Task: estimate the PBEsol+SOC result for a Ta atom occupying a Hg lattice site (Ta$_\text{Hg}$) in stannite Cu$_{2}$HgSiTe$_{4}$ in I$\bar{4}$2m (1 of 5 replaced) (remark: doubtful: a missing or small moment may come from starting with too little spin, or none).
Answer: net magnetic moment of the simulation cell (spin only) 0.491 μ_B and maximum site-projected spin moment 0.274 μ_B

Task: estimate the r2SCAN result for a neutral Cl-site vacancy (V$_\text{Cl}$) in trigonal RbMgBiCl$_{6}$ in P312 (27-atom simulation cell).
Answer: net magnetic moment of the simulation cell (spin only) 1 μ_B and maximum site-projected spin moment 0.416 μ_B

Task: estimate the PBEsol result for a Sb atom occupying a W lattice site (Sb$_\text{W}$) in orthorhombic Ba$_{2}$WO$_{5}$ in Pnma (1 of 4 replaced).
Answer: net magnetic moment of the simulation cell (spin only) 1 μ_B and maximum site-projected spin moment 0.159 μ_B

Task: estimate the r2SCAN result for a neutral vacancy on the O sublattice (V(O)) (site 1 of 3) in alpha-Sr₂CuB₂O₆ (44-atom cell).
Answer: net magnetic moment of the simulation cell (spin only) 2 μ_B and maximum site-projected spin moment 0.659 μ_B

Task: estimate the LDA result for neutral interstitial As (As$_\text{i}$) in monoclinic In$_{2}$GaAs$_{3}$ in P2$_{1}$ (24-atom simulation cell) (remark: doubtful).
Answer: net magnetic moment of the simulation cell (spin only) 0.000 μ_B and maximum site-projected spin moment 0.000 μ_B

Task: estimate the HSE06 result for Ag substituting for Cu in Ba2IrCuO6 in Fm-3m (1 in 4) (remark: doubtful).
Answer: net magnetic moment of the simulation cell (spin only) 10 μ_B and maximum site-projected spin moment 1.654 μ_B

Task: estimate the LAK result for a neutral Bi vacancy in KBiS2 in P-3m1 (36-atom cell) (remark: doubtful).
Answer: net magnetic moment of the simulation cell (spin only) 2.931 μ_B

Q: What does r2SCAN+rVV10 give for a neutral Al vacancy (site 2 of 2) in LaFeAl2O6 in R3 (40-atom cell) (remark: not the ground state)?
A: The net magnetic moment of the simulation cell (spin only) is 17 μ_B and the maximum site-projected spin moment is 4.011 μ_B.

Task: estimate the PBEsol result for Te substituting for Al (13-fold site) in Fe3Al2Si3 in P-1 (1 in 8).
Answer: net magnetic moment of the simulation cell (spin only) 3 μ_B and maximum site-projected spin moment 0.465 μ_B

Q: What does r2SCAN+D3(BJ) give for a Pb atom occupying a Bi lattice site (Pb$_\text{Bi}$) (5-fold site) in monoclinic BiAt in C2/m (1 of 12 replaced) (remark: doubtful: the moment doesn't fit the electron count, so bands are partly filled on this k-mesh)?
A: The net magnetic moment of the simulation cell (spin only) is 0.753 μ_B and the maximum site-projected spin moment is 0.212 μ_B.

Q: What does optPBE-vdW give for a Ti atom occupying an In lattice site (Ti$_\text{In}$) in wurtzite InAs in P6$_{3}$mc (1 of 18 replaced) (remark: doubtful: the moment doesn't fit the electron count, so bands are partly filled on this k-mesh)?
A: The net magnetic moment of the simulation cell (spin only) is 0.750 μ_B and the maximum site-projected spin moment is 0.587 μ_B.

Task: estimate the PBEsol result for a neutral Al-on-Sb antisite (site 3 of 3) in InAl5As3Sb3 in P3m1 (36-atom cell) (remark: doubtful: the moment doesn't fit the electron count, so bands are partly filled on this k-mesh).
Answer: net magnetic moment of the simulation cell (spin only) 0.667 μ_B and maximum site-projected spin moment 0.048 μ_B